Simulation summary

Crystal, System, Functional, Remark, Result
polar orthorhombic Pca21 phase of HfO₂ with selenium on 1.56% of the anion sites, "stress-free, Hf32O63Se cell", HSE06 hybrid DFT, not checked against measurements, bulk modulus (Voigt–Reuss–Hill average) 211 GPa; shear modulus G (VRH) 112 GPa
amorphous InZnO_x (In/Zn = 1/5), "Zn atom (bonded to 4 O and 1 H; to 4 O without the defect; 1.81 Å from the defect) at interstitial H (charge -1; as H on metal; nearest metals In at 1.8 Å, Zn at 1.8 Å, Zn at 2.8 Å, Zn at 2.9 Å and Zn at 3.0 Å)", r2SCAN meta-GGA, "not checked against measurements; a learned potential made the glass; usually not the lowest form at this charge; without the cell's charged background, about 0.2 eV higher per unit of positive charge; with the core hole its sign may differ", initial-state zinc 1s core-electron binding energy minus its mean value in the film without defects -0.38 eV; initial-state Zn 1s core-level binding energy shift relative to the same atom in the defect-free structure -0.05 eV
gas-phase reaction RhCl(CO)₂ + CH₃SH → Rh(CH₃S)(CO)₂ + HCl, -, PBE0-D3(BJ)//ωB97X-D3(BJ), the same calculation in ωB97M-V missed its lab check on transition metals' reaction enthalpies, ΔH of reaction at 298 K 2.4 kJ mol⁻¹
the reaction Al(CH3)3* + NiCl2* → Al(CH3)3Cl* + NiCl* on Ni(111), -, harmonic transition-state theory on r²SCAN+rVV10//rev-vdW-DF2, "the same calculation in rev-vdW-DF2 missed its lab check on barriers; only an estimate, as no saddle converged", "common logarithm of the rate constant of the forward reaction in s⁻¹ per site, at 200 °C and unit coverages 7.1; common logarithm of the rate constant of the forward reaction in s⁻¹ per site, at 300 °C and unit coverages 7.9; common logarithm of the rate constant of the forward reaction in s⁻¹ per site, at 400 °C and unit coverages 8.5"